crystal	symmetry	functional	theoretical Eg [eV]	experimental value
ordered In₀.₅Ga₀.₅Se	No. 160	HSE06+D3	1.2	-
TiNb₂	No. 139	r2SCAN	0.0	-
CeN	No. 186	HSE06	1.4	CeN (Fm-3m): band gap = 0 eV (a metal, no gap)
Ni₉Pt	No. 139	r2SCAN	0.0	-